First-principles data

When spinel Ni₂GeO₄ (+2% biaxial strain in the (001) plane, other dimensions held) is calculated with rigid-ion Morse (force field), the strain energy is 9.869 meV per atom and the mean in-plane stress (negative in compression) is 7.355 GPa.
When tetragonal Ti-Ir compound Ti₂Ir (space group I4/mmm) is calculated with DFT-PBEsol, the lowest optical-branch frequency at the BZ center (negative for an imaginary mode) is 177.4 cm^-1.